Compound; Space group; Case; Functional; Remark; Result
Nb; Im-3m; free-standing 1.17 nm thick (110) film, 5 atomic layers, with 6.4 N atoms/nm² adsorbed in an ordered layer on the top face; r²SCAN; "magnetic here, unlike the bulk, perhaps spuriously; functionals differ widely on its moments"; "largest atomic moment, m_max 0.40 μB; minimum local magnetic moment (negative if antiparallel to the largest) 0.00 μB; net magnetic moment per 11-atom cell (sum of atomic moments) 0.44 μB"
HfAl3; I4/mmm; freestanding NW (wire axis ∥ [100], D = 0.47 nm), D0_22, 4-atom repeat unit (Al3Hf); PBEsol on rescaled r2SCAN geometries; functionals differ widely on its moments; "largest atomic moment, m_max 0.12 μB; minimum local magnetic moment (negative if antiparallel to the largest) 0.01 μB; net magnetic moment per 4-atom cell (sum of atomic moments) 0.19 μB"
W2N; I41/amd; freestanding NW (wire axis ∥ [110], D = 0.48 nm), 9-atom W6N3 repeat unit; PBEsol on rescaled r2SCAN geometries; "partly reconstructed from the ideal cut; functionals differ widely on its moments"; largest atomic moment, m_max 0.00 μB
WC; P-6m2; freestanding NW (wire axis ∥ [10-10], D = 0.97 nm), 36-atom W18C18 repeat unit; RPBE on rescaled r2SCAN geometries; functionals differ widely on its moments; largest atomic moment, m_max 0.00 μB
Rh; Fm-3m; freestanding NW (wire axis ∥ [110], D = 1.67 nm), 43 atoms per unit cell; r²SCAN; "magnetic here, unlike the bulk, perhaps spuriously; functionals differ widely on its moments"; "largest atomic moment, m_max 0.81 μB; minimum local magnetic moment (negative if antiparallel to the largest) -0.79 μB; net magnetic moment per 43-atom cell (sum of atomic moments) 0.74 μB"
Co; P63/mmc; decohesion at a (0001) layer of interstitial helium atoms, helium sheet concentration 4.78/nm², equivalent to 1 in every 4 primitive planar cells, neutral supercell, split at an interlayer distance of 1.98 Å; GGA-PBEsol; -; "largest magnetic moment on any atom after rigid separation by 2.2 Å 1.84 μB; max. atomic magnetic moment (rigid cleavage, fully separated) 1.82 μB"
TiSi2; Fddd; freestanding NW (wire axis ∥ [001], D = 0.43 nm), a shortest and c longest, Ti3Si6 per period, 9 atoms in total; r²SCAN; "partly reconstructed from the ideal cut; magnetic here, unlike the bulk, perhaps spuriously; another spin state competes"; "largest atomic moment, m_max 0.82 μB; minimum local magnetic moment (negative if antiparallel to the largest) -0.04 μB; net magnetic moment per 9-atom cell (sum of atomic moments) 1.66 μB"
AlN; P63mc; brittle cleavage along a (10-10) sheet of Fe solutes occupying Al lattice sites, wurtzite, 1.62 Fe atoms/nm² (1 per 4 primitive surface cells), charge-neutral supercell, cleaved across an interlayer spacing of 1.79 Å, both faces terminated by Al and N; r²SCAN; -; "largest magnetic moment on any atom after rigid separation by 0.25 Å 3.90 μB; largest magnetic moment on any atom after rigid separation by 0.45 Å 3.90 μB; largest magnetic moment on any atom after rigid separation by 0.65 Å 3.89 μB; largest magnetic moment on any atom after rigid separation by 0.9 Å 3.87 μB; largest magnetic moment on any atom after rigid separation by 1.4 Å 3.84 μB; largest magnetic moment on any atom after rigid separation by 2.2 Å 3.80 μB"
Si; Fd-3m; brittle cleavage along a (111) sheet of P solutes occupying Si lattice sites, phosphorus sheet concentration 3.9/nm², equivalent to 1 in every 2 primitive planar cells, neutral supercell, split at an interlayer distance of 2.36 Å; r²SCAN; -; "largest magnetic moment on any atom after rigid separation by 0.65 Å 0.11 μB; largest magnetic moment on any atom after rigid separation by 0.9 Å 0.19 μB; largest magnetic moment on any atom after rigid separation by 1.4 Å 0.24 μB; largest magnetic moment on any atom after rigid separation by 2.2 Å 0.26 μB; max. atomic magnetic moment (rigid cleavage, fully separated) 0.26 μB"
CoSi2; Fm-3m; cleavage through a sheet of Fe on Co sites in the (111) plane, fluorite-type structure, 2.05 Fe per nm² or 1 per 4 primitive cells of the plane, neutral cell, cut between atomic planes 1.53 Å apart, with Si outermost on both sides; r²SCAN; -; max. atomic magnetic moment (rigid cleavage, fully separated) 1.49 μB